Computed values

Calculations on a fluorine-for-oxygen substitution (FO) (5-fold site) in post-perovskite CaIrO<sub>3</sub> (1 in every 18 substituted) with r2SCAN meta-GGA yield an electronic DOS in a window of about ±0.4 eV centered on the Fermi energy of 0.294 states/eV per atom, a spin polarization around the Fermi energy of -37.95 %, a total spin magnetic moment of the cell of 4.936 μ_B and a maximum site-projected spin moment of 0.421 μ_B.

Calculations on the In<sub>2</sub>AlAs<sub>3</sub>(11-20) surface (space group P3m1, trigonal) (4.3 Å thick film) with HSE06 hybrid DFT yield a calculated E<sub>g</sub> of 2.35 eV.

Calculations on zincblende SnC with HSE06@PBE yield a calculated E<sub>g</sub> of 1.57 eV.

In the lab, bulk SiO2 (phase not stated) shows a band gap of 9.0 eV (300 K). Calculations on the (001) surface of α-cristobalite SiO2 (space group P41212) (5.3 Å film) with HSE06@PBE yield a calculated E<sub>g</sub> of 5.29 eV.

With r²SCAN0, we obtain for the ZrTiO<sub>4</sub>(100) surface (space group Pmma, orthorhombic) (3.9 Å thick film) an E<sub>vac</sub> − E<sub>VBM</sub> of 8.85 eV.

Calculations on a neutral missing aluminum atom (VAl) (next to 4 Sb) in In<sub>3</sub>Al<sub>3</sub>AsSb<sub>5</sub> (space group Pm, monoclinic) (24 atoms per supercell) with DFT (PBEsol) yield a mean outward displacement of first-shell atoms from the defect site of -0.316 angstrom and a maximum host-atom displacement of 0.738 angstrom.

With PET-OMAD-S (machine-learned potential), we obtain for Te substituting for P in GaAl2PAs2 (space group Cm) (1 in 6) a ΔE<sub>sub</sub> of 0.48 eV.

Calculations on the (001) surface of MoFe2B4 (space group Immm) (6.3 Å film) with r2SCAN meta-GGA (remark: doubtful: it includes the strain energy of another functional's geometry) yield a surface energy σ of 2.07 J/m2.

With WC, we obtain for Hf12CoAgBi4 (space group P-62m) (remark: doubtful: it includes the strain energy of another functional's geometry) a mixing energy relative to Hf<sub>6</sub>CoBi<sub>2</sub> and Hf<sub>6</sub>AgBi<sub>2</sub> in the P-62m structure of -29.09 meV/atom.

Calculations on neutral lithium in an interstitial position (Li<sub>i</sub>) in Cd<sub>4</sub>Hg<sub>2</sub>S<sub>3</sub>Se<sub>3</sub> (space group P3m1, trigonal) (36-atom supercell, elemental reference states) with r2SCAN meta-GGA yield a ΔE<sub>f</sub> of -1.09 eV.

Calculations on the Al<sub>4</sub>PAs<sub>2</sub>Sb(11-20) surface (space group P3m1, trigonal) (4.1 Å thick film) with PBE0@PBE yield a calculated direct band gap of 3.395 eV.

Calculations on Ta<sub>3</sub>NbCr<sub>8</sub> (space group P3m1, trigonal) with r2SCAN meta-GGA yield a formation energy per atom of 0.09 eV per atom.

With r2SCAN meta-GGA, we obtain for the PdAg<sub>3</sub>(11-20) surface (space group P-6m2, hexagonal) (4.2 Å thick film) an average nearest-neighbor distance ⟨d<sub>NN</sub>⟩ of 2.763 angstrom, a geometric slab thickness excluding atomic radii of 2.809 angstrom and a shortest interatomic distance d<sub>min</sub> of 2.586 angstrom.

Calculations on Mg<sub>2</sub>AsI (space group R3m, rhombohedral) with DFT (PBEsol) yield an effective mass of electrons of 0.15 mₑ.

Calculations on SO<sub>6</sub>I<sub>2</sub> (space group C2/c, monoclinic) with PBE+D3(BJ) yield an effective mass of electrons of 0.86 mₑ.

With DFT (PBEsol), we obtain for the MgGeN<sub>2</sub>(11-20) surface (space group P3m1, trigonal) (8.0 Å thick film) an E<sub>vac</sub> − E<sub>VBM</sub> of 4.93 eV.

Calculations on the Ru<sub>2</sub>IrNi<sub>2</sub>Al<sub>5</sub>(110) surface (space group P4mm, tetragonal) (4.2 Å thick film) with DFT (PBE) (remark: doubtful: it includes the strain energy of another functional's geometry) yield a surface energy σ of 2.05 J/m2.

With DFT (PBEsol), we obtain for a cobalt-for-nickel substitution (CoNi) in Fe<sub>2</sub>Ni (space group P-3m1, trigonal) (1 in every 9 substituted) (remark: doubtful) a spin polarization around the Fermi energy of -36.15 %.

Calculations on Zn<sub>3</sub>InSe<sub>3</sub>S (space group P4/mmm, tetragonal) with DFT-LDA yield a calculated E<sub>g</sub> of 0.00 eV.

With r2SCAN meta-GGA, we obtain for the B2 YIr(110) surface (space group Pm-3m, cubic) (14.3 Å thick film) an average nearest-neighbor distance ⟨d<sub>NN</sub>⟩ of 2.909 angstrom, a geometric slab thickness excluding atomic radii of 12.23 angstrom and a shortest interatomic distance d<sub>min</sub> of 2.816 angstrom.

Calculations on a (110)-oriented film of Ta (~9 Å thick, outermost Ta replaced by Ti) with MS2 yield a magnetic moment of 0.81 μB per atom.

Calculations on the Ag<sub>2</sub>Ni<sub>3</sub>Sn<sub>2</sub>(001) surface (space group C2/m, monoclinic) (14.9 Å thick film) with DFT (PBEsol) yield an E<sub>vac</sub> − E<sub>F</sub> of 4.34 eV.

Calculations on Sb substituting for Pb (next to 5 S and 1 Te) in Pb7S5Te2 (space group P-1) (1 in 14) with SevenNet-0 (machine-learned potential) yield a ΔE<sub>sub</sub> of 0.77 eV.

Experiment gives SnO2 (phase not stated) a band gap of 3.6 eV (macroscopic bulk). Calculations on cubic SnO<sub>2</sub> (space group Pa-3, cubic) with HSE06@PBE yield a calculated E<sub>g</sub> of 2.43 eV.